Computed values

RuCo2Cu (Cm), +1.5% biaxial strain in the (100) plane
functional: GGA-PBE
Fermi velocity averaged over the Fermi surface: 2.374 10⁵ m/s
spin polarization near the Fermi level: -35.48 %
maximum spin magnetic moment on a single atom: 1.807 μB
strain energy per atom: 6.354 meV per atom